DFT results

PBEsol on r2SCAN+rVV10 geometries run on freestanding (-111)-oriented monoclinic Hf₀.₅Zr₀.₅O₂ (P21/c) thin film with a thickness of 5 cation layers, Hf and Zr in alternate planes, with 2 H2O taken up on each face per 44 Å² cell (remark: not checked against measurements) finished: relative energy (references: bulk monoclinic P21/c and free H₂O, 0 K) = 46.3 meV per cation
PBEsol on r2SCAN+rVV10 geometries run on freestanding (010)-oriented monoclinic ZrO₂ (P21/c) thin film with a thickness of 6 cation layers, with 1 H2O taken up on each face per 27 Å² cell (remark: not checked against measurements) finished: relative energy (references: bulk monoclinic P21/c and free H₂O, 0 K) = 160.5 meV per cation
HSE06 on r2SCAN+rVV10 geometries run on freestanding (010)-oriented HfO₂ thin film 6 cation layers thick, cut from the ferroelectric orthorhombic Pca2_1 phase, polar axis c, with 2 H2O taken up on each face per 26 Å² cell (remark: not checked against measurements) finished: relative energy (references: bulk monoclinic P21/c and free H₂O, 0 K) = 52.9 meV per cation, energy of the parent bulk crystal relative to the bulk monoclinic (P21/c) phase = 72.4 meV per cation